Within WC, a 2D sheet of MoSSe (remark: doubtful) is found to have a conduction band minimum below the vacuum level of 3.65 eV.

Within r2SCAN, a 2D sheet of ZrSnS<sub>4</sub> is found to have a conduction band minimum below the vacuum level of 6.25 eV.

A 2D sheet of Al<sub>4</sub>TeSe<sub>2</sub>S (uniaxially strained in-plane by +1%, normal to a shortest lattice vector) was studied in PBE0@PBE (remark: doubtful), where its conduction band minimum below the vacuum level equals 3.23 eV.

Within LDA, a sheet of GeBiSbS4 (remark: doubtful) is found to have a conduction band minimum below the vacuum level of 6.38 eV.

A sheet of Sb2SeTe2 was studied in PBEsol (remark: doubtful), where its conduction band minimum below the vacuum level equals 4.67 eV.

Within PBE+D3, a sheet of CdHgI4 is found to have a conduction band minimum below the vacuum level of 4.89 eV.

A 2D sheet of MoO<sub>2</sub>Br<sub>2</sub> (biaxial in-plane strain ε = +0.5%) was studied in optB88-vdW, where its conduction band minimum below the vacuum level equals 5.84 eV.

A 2D sheet of InSbTe<sub>3</sub> (biaxial in-plane strain ε = +0.75%) was studied in PBEsol (remark: doubtful), where its conduction band minimum below the vacuum level equals 4.61 eV.

A 2D sheet of VSSe (biaxial in-plane strain ε = +0.5%) was studied in HSE06 (remark: doubtful), where its conduction band minimum below the vacuum level equals 5.79 eV.

A 2D sheet of Ga<sub>3</sub>Te<sub>2</sub>Se was studied in r2SCAN+rVV10 (remark: doubtful), where its conduction band minimum below the vacuum level equals 3.74 eV.

Within PBEsol, a sheet of GeS is found to have a conduction band minimum below the vacuum level of 3.31 eV.

A sheet of MoS2 (on the lattice of MoSe2) was studied in r2SCAN, where its conduction band minimum below the vacuum level equals 5.06 eV.

A 2D sheet of ordered Sn<sub>0.75</sub>Ge<sub>0.25</sub>Se was studied in PBE (remark: doubtful), where its conduction band minimum below the vacuum level equals 3.44 eV.

A 2D sheet of As<sub>2</sub>SeTe<sub>2</sub> was studied in HSEsol, where its conduction band minimum below the vacuum level equals 4.05 eV.

A 2D sheet of ordered Cd<sub>0.5</sub>Zn<sub>0.5</sub>Cl<sub>2</sub> was studied in r2SCAN+D3(BJ), where its conduction band minimum below the vacuum level equals 3.20 eV.

Within LAK, a 2D sheet of B<sub>2</sub>PN (uniaxially strained by +1.6% along a shortest lattice vector, transverse dimensions unchanged) is found to have a conduction band minimum below the vacuum level of 2.98 eV.

Within r2SCAN, a 2D sheet of MoTe<sub>2</sub> is found to have a conduction band minimum below the vacuum level of 3.93 eV.

Within RPBE, a sheet of MnBi2Te4 is found to have a conduction band minimum below the vacuum level of 3.92 eV.

Within RPBE, a 2D sheet of GaS is found to have a conduction band minimum below the vacuum level of 3.67 eV.

Within HSE06, a sheet of Sb2S3 (-1% biaxial strain in its plane) is found to have a conduction band minimum below the vacuum level of 4.53 eV.

Within LDA, a 2D sheet of ZrS<sub>2</sub> (uniaxial strain ε<sub>xx</sub> = +0.75%, x ∥ shortest lattice vector) is found to have a conduction band minimum below the vacuum level of 5.58 eV.

Within PBEsol, a 2D sheet of ZrNBr (biaxial in-plane strain ε = +2%) is found to have a conduction band minimum below the vacuum level of 4.73 eV.

A sheet of BSb (+1% biaxial strain in its plane) was studied in PBE, where its conduction band minimum below the vacuum level equals 4.29 eV.

Within HSE06, a 2D sheet of PbO is found to have a conduction band minimum below the vacuum level of 1.78 eV.